Calculated properties

| crystal | space group | theory | result |
|---|---|---|---|
| Sc2GeSb | Cmcm | r2SCAN | C_abs/V of a small sphere in water (400–700 nm) 13 μm²/μm³; C_abs/V of a small sphere in water (700–1350 nm) 6.0 μm²/μm³ |
| monoclinic AgSe5 | Cc, #9 | r2SCAN+rVV10 | volume per atom 27.8 Å³/atom |
| trigonal Fr2PtF6 | P-3m1, #164 | r2SCAN shifted to the HSE06 gap | real part of the refractive index at 589 nm with the electric field perpendicular to c 1.65; refractive index at 589 nm for light polarized along c 1.63 |
| orthorhombic La4As2SeS | Imma, #74 | r2SCAN+rVV10 | unscreened plasma energy of the conduction electrons 4.06 eV; minimum Drude plasma frequency over polarization directions 3.91 eV; lowest plasmon frequency 1.49 eV; width Δ(ħω) of the transparency band above the plasmon 0.47 eV; solar-weighted absorptance of an optically thick sample 58 %; daylight transmittance of a 10 nm film 66 % |
| orthorhombic LaPd2Cu3 | Cmmm, #65 | r2SCAN | calculated band gap 0.00 eV |
| monoclinic K3AcNp2S6 | C2/m, #12 | r2SCAN+rVV10 | net magnetization 0.67 Bohr magnetons per atom |
| tetragonal Sr2Au3Zn4Al | P-4m2, #115 | r2SCAN | plasma frequency ω_p 5.05 eV; Fermi velocity v_F (rms) 6.53 ×10⁵ m/s; resistivity–mean free path product (ρλ) 14.0 ×10⁻¹⁶ Ω m²; minimum plasma frequency 3.09 eV; ω_p,max 5.78 eV; figure of merit ρλ along the optimal transport axis 10.7 ×10⁻¹⁶ Ω m² |
| monoclinic germanium ditelluride | C2/c, #15 | r2SCAN+rVV10 | imaginary part of the dielectric constant due to interband transitions at 3 eV 6.3; imaginary part of the dielectric constant due to interband transitions at 5 eV 9.8 |